Computed values

r²SCAN gives WC-type ZrTe a spectral bandwidth of optical hyperbolicity of 0.00 eV, a C* of 3, a CIELAB lightness of 72, an a* (+ red, − green) of -1, a yellowness (b*) of 2 and a solar absorptance αs (flat surface) of 54 %.

r²SCAN gives AlSb(BO3)2 (R-3, rhombohedral) a mean atomic volume of 9.9 Å^3/atom.

Boltzmann equation in the hybrid HSE06 gives ordered Sc0.5Ga0.5N (Pmc21, orthorhombic) an off-diagonal fraction κOD/κL at 300 K from phonon Boltzmann transport at the HSE06 level of 0.33 %, a κL anisotropy (max/min) at 300 K from the HSE06 phonon BTE of 1.36, a lattice thermal conductivity along the least conductive direction at 300 K (BTE, HSE06) of 37.05 W/(m K), a phonon ⟨Γ/ω⟩ at 300 K (HSE06, BTE) of 0.67 % and an orientation-averaged phonon thermal conductivity at 300 K calculated with the HSE06 hybrid functional of 45.8 W/(m K).

r²SCAN predicts that Ba2Y2O5 (Pbam, orthorhombic) has a mean atomic volume of 17.9 Å^3/atom.

r²SCAN predicts that Zr2BS (P63/mmc) has a degree of current spin polarization (negative when minority-spin dominated) of 0.00 %, a smallest unscreened plasma frequency for any polarisation direction of 1.67 eV, a maximum plasma frequency over all directions of 4.86 eV, a resistivity–mean free path product of 15.5 10⁻¹⁶ Ω m², a ρ0λ along the optimal transport axis of 10.9 10⁻¹⁶ Ω m² and a product of bulk resistivity and mean free path along the least favourable axis of 93.7 10⁻¹⁶ Ω m².

r²SCAN predicts that YCu6O8Cl (Fm-3m, cubic) has a G of 55 GPa and a tensile modulus of 147 GPa.

HISS gives defect chalcopyrite HgGa2S4 a calculated Eg (HISS) of 3.13 eV and a calculated Eg^dir − Eg (HISS) of 0.00 eV. Experiment gives it a band gap of 2.79 eV (indirect).

HSE06 predicts that ordered MgSe0.5S0.5 (Pna21, orthorhombic) has a mean atomic volume of 24.5 Å^3/atom.

r²SCAN gives δ′-Ti2N (I41/amd, tetragonal) an imaginary part of the interband dielectric function averaged over 800–2500 nm of 35.5, a mean absorption cross section per unit volume of a small sphere in water at wavelengths from 700 to 1350 nm of 4.7 μm² per μm³ and a mean absorption cross section per unit volume of a small sphere in water at wavelengths from 400 to 700 nm of 16.0 μm² per μm³.

HSE06+D3 predicts that SnSb2Te4 (R-3m, rhombohedral) has a calculated minimum direct band gap of 0.22 eV, a calculated SOC-corrected band gap of 0.18 eV, a calculated density of 6.81 g cm⁻³ and an energy above the convex hull of competing phases of 0 meV/atom. In experiments on it, the density is 6.493 g/cm³ (trigonal, calculated from lattice parameters).

r²SCAN gives La2Y2Rh3 (I213, cubic) a formation enthalpy of -0.76 eV/atom.

HSE06+D3 predicts that Cs2Te (Pnma, orthorhombic) has a magnetic moment of 0.00 Bohr magnetons per atom.